DFT results

compound  symmetry  case  theory  remark  result
KLiTe  P4/nmm  +1% uniaxial strain along [001]  PBEsol  -  mean transverse strain -0.283 %
PbCl2  Fm-3m  -  PET-OMAD-S (machine-learned potential)  without LO-TO splitting  top optical phonon 172 cm⁻¹
AlB2N3  I-4m2  -  PBE+D3(BJ)  -  mean electron mass 0.44 electron masses
Nb2W  P-3m1  in the WMo2 lattice  LDA  -  computed band gap 0.00 eV